First-principles data

Crystal  Space group  Method  Result
Zr4CAs2N  P-3m1  r2SCAN  volume 16.2 Å3/atom
Ta9O21(PO4)  I-4  r2SCAN + spin-orbit coupling  VB spin splitting 3 meV; conduction-band spin splitting 0.00 meV
MgRu2Ga2  P4/mbm  r2SCAN  B_0 165 GPa
CuAuTeSe3  P21/m  HSE06  theoretical band-gap energy 0.33 eV
BaNb4O5F  P4/mmm  r2SCAN  EFG tensor eigenvalue V_zz for Ba -7.72 ×10²¹ V/m²; EFG asymmetry (Ba) 0.00; unsigned quadrupole coupling constant (QCC) of Ba 44.1 MHz; max. NQR freq. (Ba) 22.0 MHz; EFG tensor eigenvalue V_zz for F 6.28 ×10²¹ V/m²; EFG asymmetry (F) 0.00
HfZr2Pd5  Pbam  r2SCAN  reflectance (λ = 450 nm) 43 %; reflectance (λ = 550 nm) 46 %; reflectance (λ = 633 nm) 50 %; reflectance (λ = 650 nm) 52 %
Y2AgO2  I4/mmm  r2SCAN  interband imaginary permittivity ε″ at 0.5 eV 13; interband imaginary permittivity ε″ at 0.75 eV 9.2; interband imaginary permittivity ε″ at 1 eV 3.5; interband imaginary permittivity ε″ at 1.25 eV 1.8; interband imaginary permittivity ε″ at 1.5 eV 2.1; interband imaginary permittivity ε″ at 2 eV 2.0
Ca2YAg  P4mm  r2SCAN  4d-projected electron count per Y site in the occupied bands 2.3; Y 4d-band center vs. E_F (occupied states) -1.20 eV; 4d-projected electron count per Ag site in the occupied bands 9.8; Ag 4d-band center vs. E_F (occupied states) -5.15 eV